DFT results

- amorphous InGaZnO4 quenched at 270 K/ps, O atom (bonded to 3 Ga at 1.85 to 1.90 Å), pristine structure from quench run 6: r2SCAN (remark: such values missed their lab check; a learned potential made the glass) quadrupole coupling C_Q of ¹⁷O 5.53 MHz, field-gradient asymmetry η 0.12